Computed values

1. interstitial H$_{2}$ molecule in InGaZnO$_{4}$ (amorphous), averaged over sites bordering voids, Fermi level at the bottom of the conduction band, H$_{2}$ gas as reference: HSE06 (relaxed in HSE06) (remark: a learned potential made the glass; not checked against measurements) defect formation energy ΔE$_{f}$ (charge state 0, H$_{2}$ not dissociated) 0.20 eV
2. bare Mo(110) slab, surface Mo atom (bonded to H and 10 Mo, and to 2 C of the adsorbate; 0.1 Å above the adsorbate-free surface's top heavy atom) beside the adsorbed product of the step Et* → CH2=CH2* + H* (earlier: Et is adsorbed alone), areal coverage of 0.89 per square nanometer: r2SCAN+rVV10 (remark: the product may have lower forms) Mo–H bond length 2.03 Å, shortest Mo–Mo bond length 2.69 Å, upper end of the Mo–Mo bond-length range 3.19 Å, smallest r(Mo–C) to the adsorbed species 2.18 Å, d$_{max}$(Mo–C_ads) 2.39 Å
3. amorphous SiO$_{2}$ (densified), one triplet O2 molecule, most stable site in a single supercell, center 2.96 Å from the nearest unperturbed host atom, shortest guest–host distance d(O–O) = 2.88 Å: r2SCAN+rVV10 (remark: not checked against measurements; the glass is a bond-switching model; the search can miss sites where the gas takes an electron or reacts) energy of solution from the gas phase (negative if energetically favourable) -0.32 eV, zero-point energy (ZPE) contribution to the energy of solution 0.03 eV
4. reaction Ru(dmbd)(CO)3* + O* → Ru(dmbd)(CO)2* + CO2* on Ru(10-11), dmbd: 2,3-dimethylbutadiene: optB88-vdW//rev-vdW-DF2 (remark: the same calculation in rev-vdW-DF2 missed its lab check; only an estimate, as no saddle converged) reaction barrier referenced to the separately adsorbed reactants 1.50 eV
5. monoclinic HfO2 (P21/c), F on O's site next to interstitial N, charge +1, spin 1/2, on the O site with 3 Hf at a mean 2.08 Å, about C1 symmetry, nucleus: O with 3 Hf at 2.04 to 2.14 Å, 2.5 Å from the atom with the most spin: HSE (remark: this charge is never the stable one) ¹⁷O A$_{iso}$ -15.2 MHz, ¹⁷O axial hyperfine parameter b with A∥ = a + 2b -9.11 MHz, Voronoi spin population of the atom 0.051 electrons, s-orbital spin population in the atom's PAW sphere 0.002 electrons, atomic p spin population ρ$_{p}$ (PAW sphere) 0.044 electrons
6. β-Si3N4(0001) with 6.0 OH and 6.0 NH per nm², carrying the product of Mo(CO)6 → Mo(CO)5* + CO, reaction Mo(CO)5* + H2 → Mo(CO)4(H2)* + CO, 1.50 nm² periodic slab, gas held at 10 Pa: transition-state theory on ωB97M-V//r2SCAN+rVV10 (remark: not checked against measurements; the ligand could probably leave far faster unaided; the slab has a lower form) log10 of the net rate per site in s⁻¹ at 150 °C, ignoring competing reactions -5.3, log10 of the net rate per site in s⁻¹ at 250 °C, ignoring competing reactions -3.0, log10 of the net rate per site in s⁻¹ at 350 °C, ignoring competing reactions -1.5, log10 of the net rate per site in s⁻¹ at 450 °C, ignoring competing reactions -0.4
7. Si(001)-(2×1):H surface (termination intact outside the sites involved), band of the Ge-N stretch of NH2 bonded to Ge (mixed with the wag of NH2 bonded to Ge; the higher in wavenumber of 2 such; one mode per cell) at the reacting site after the step NH3(g) → NH2* + H* (at the two atoms of one dimer (bare Ge and bare Ge)), 2.4 nm² per periodic cell: GGA-PBEsol (remark: not checked against measurements; the product may have lower forms; rough, from few k-points) IR intensity per cell summed over both in-plane directions 61 km/mol
8. monoclinic O$_{2}$Zr (P2$_{1}$/c, #14), vanadium substitutional on zirconium: HSE (remark: this method missed its lab check on levels) luminescence band width at 300 K for capture of an electron by the defect with charge 0 0.78 eV
9. gas-phase dissociative ionization e⁻ + WF6(NMe3) → WF6 + NMe3⁺ + 2 e⁻: ωB97M-V//ωB97X-D3(BJ) (remark: not checked against measurements) E$_{th}$ (thermochemical, 0 K) 8.22 eV
10. Mg-Ti co-doped wurtzite AlN with 16.7% Mg and 16.7% Ti on the cation sites, (0001)-oriented film at +2% biaxial strain, single Al$_{32}$Mg$_{8}$Ti$_{8}$N$_{48}$ special quasirandom structure, monodomain: r2SCAN+rVV10 (remark: not checked against measurements) elastic stiffness coefficient c11 (Voigt notation) 308 GPa, elastic stiffness coefficient c12 (Voigt notation) 122 GPa, elastic stiffness coefficient c13 (Voigt notation) 119 GPa, elastic stiffness coefficient c33 (Voigt notation) 192 GPa, elastic stiffness coefficient c44 (Voigt notation) 113 GPa
11. splitting of chemisorbed CCN into adsorbed C2 and a nitrogen adatom on Si-terminated WSi$_{2}$(112) with the tetragonal structure: rev-vdW-DF2 (remark: not checked against measurements) ΔE of reaction with adsorbates at infinite separation 0.38 eV
12. Cu(111) (clean surface), inhibitor layer of butanoic acid (bound by nPrCOOH → C4H7O2* + ½ H2), in-plane cell area 1.48 nm²: RPBE//r2SCAN+rVV10 (remark: r2SCAN+rVV10 missed its lab check on layers' densities and losses) θ$_{sat}$, until sites run out or further molecules gain over 0.6 eV less than the first 4.7 molecules per nm²
13. gaseous CF2BrI, name: bromodifluoroiodomethane: ωB97M-V//ωB97X-D3(BJ) root-mean-square radius of the excess electron's orbital at the optimized anion geometry 2.2 Å
14. hydroxylated α-Al2O3(0001), with 15.3 bridging OH per nm², etch step *Al + *OH + HF(g) → *Al-F + H2O(g) (HF turning OH into H2O), 1.37 nm² cell: transition-state theory on r2SCAN+rVV10 (remark: not checked against measurements; a lower path may exist) log10 of the reaction rate per free site (s⁻¹) from the gas at 1 Torr and 250 °C -7.8, log10 of the reaction rate per free site (s⁻¹) from the gas at 1 Torr and 600 °C -3.5, log10 of the surface reaction rate constant in s⁻¹ at 25 °C, from the adsorbed state -21.1, log10 of the surface reaction rate constant in s⁻¹ at 250 °C, from the adsorbed state -6.3, log10 of the surface reaction rate constant in s⁻¹ at 600 °C, from the adsorbed state 1.6
15. W(110) (clean surface), reaction [C2H3O2]* + Mo(PhEt)2 → [C2H3O2]Mo(PhEt)* + PhEt (Mo(PhEt)2 = bis(ethylbenzene)molybdenum) at a full inhibitor layer of acetic acid (bound by AcOH → C2H3O2* + ½ H2; 7.4 per nm²), less one molecule per cell,, in-plane cell area 1.48 nm²: r2SCAN+rVV10 (remark: not checked against measurements; from a constrained structure, not a true saddle; the top may be a constrained point on the way into the layer; the true top may be higher) apparent activation energy relative to the separated reactants 2.65 eV, reaction barrier from the adsorbed state 3.28 eV
16. unsupported 6-cation-layer Hf$_{0.5}$Zr$_{0.5}$O$_{2}$ (100) slab cleaved from the monoclinic P21/c phase, Hf/Zr alternating plane by plane, after adsorption of 3 H$_{2}$O per side per 27 Å² cell: one-shot HSE06 on r2SCAN+rVV10 orbitals and geometries (remark: not checked against measurements; some molecules are loosely bound and turn easily; sensitive to the arrangement of H; the k-mesh can miss a band edge) EA (bulk band edge, mean of both faces) 1.80 eV